When Ba2SrPbTe3S (Pm) is calculated with PBEsol (remark: doubtful), the mean electron effective mass is 0.43 m_e.
We ran PBEsol on Y2SeS2 (C2/m) and found that its mean electron effective mass is 0.39 m_e.
We ran r2SCAN on In2ScYN4 (P4/mmm) and found that its mean electron effective mass is 0.08 m_e.
When InSc2YN4 (Pmmm) is calculated with PBEsol, the mean electron effective mass is 0.27 m_e.
We ran TASK on ZnHgMgTe3 (Cm) and found that its mean electron effective mass is 0.17 m_e.
We ran rVV10 on RhClIBr (C2) and found that its mean electron effective mass is 0.99 m_e.
When CuSr2LiSb2 (P-6m2) is calculated with PBEsol (remark: doubtful: the gap is so narrow that the bands may be inverted), the mean electron effective mass is 0.30 m_e.
We ran LDA on Ga2Li2SeTe3 (C2) (remark: doubtful) and found that its mean electron effective mass is 0.45 m_e.
When YGe2TaO8 (I-4m2) is calculated with r2SCAN+D3(BJ), the mean electron effective mass is 1.76 m_e.
When BeKSb (P63/mmc) is calculated with PBEsol, the mean electron effective mass is 0.46 m_e.
We ran r2SCAN on AgLiNaP (F-43m) and found that its mean electron effective mass is 0.05 m_e.
We ran PBEsol on CsSrAs (P4/nmm) and found that its mean electron effective mass is 0.22 m_e.
We ran MVS on CdNaCsO2 (C2/m) and found that its mean electron effective mass is 0.34 m_e.
We ran LDA on CdCu2SiS2Se2 (Fmm2) and found that its mean electron effective mass is 0.13 m_e.
We ran r2SCAN on Zn2CdSSe2 (Cm) and found that its mean electron effective mass is 0.13 m_e.
We ran LDA on KCaIrH6 (F-43m) and found that its mean electron effective mass is 0.55 m_e.
When Ag4Cl3Br (I-42m) is calculated with r2SCAN+D3(BJ)-ATM, the mean electron effective mass is 0.30 m_e.
When HfZr3S3Se5 (P3m1) is calculated with LDA (remark: doubtful: the gap is so narrow that the bands may be inverted), the mean electron effective mass is 0.50 m_e.
We ran r2SCAN on ZnCaK2F6 (Fm-3m) and found that its mean electron effective mass is 0.54 m_e.
When ScBiSbInO6 (R3) is calculated with HLE17, the mean electron effective mass is 0.82 m_e.
We ran HSE12 on ZnBr3 (C2) (remark: doubtful) and found that its mean electron effective mass is 1.89 m_e.
We ran WC on Cd2Ca2AsS2Cl (Imm2) and found that its mean electron effective mass is 0.16 m_e.
When BeSiP2 (Pna21) is calculated with HISS, the mean electron effective mass is 0.32 m_e.
When Zn2Pb2CdSe5 (R3m) is calculated with LDA, the mean electron effective mass is 0.60 m_e.
We ran SCAN+rVV10 on Ga4PAs2Sb (P-42m) and found that its mean electron effective mass is 0.04 m_e.
We ran r2SCAN+D3(BJ) on NiAgC4N4 (Cmcm) (remark: doubtful) and found that its mean electron effective mass is 1.25 m_e.
We ran HSE06 on AgRbPo (P4/nmm) and found that its mean electron effective mass is 0.10 m_e.
When AgLiTe (Cmme) is calculated with r2SCAN, the mean electron effective mass is 0.71 m_e.
We ran PBEsol on Be2CdZnTe2Se2 (Pmm2) and found that its mean electron effective mass is 0.19 m_e.
We ran PBEsol on Zn3CdSe3Te (P3m1) and found that its mean electron effective mass is 0.07 m_e.
We ran r2SCAN+D3(BJ) on Na2AsPS4 (P1) and found that its mean electron effective mass is 0.71 m_e.
When CaSrNBr (R-3m) is calculated with r2SCAN, the mean electron effective mass is 0.56 m_e.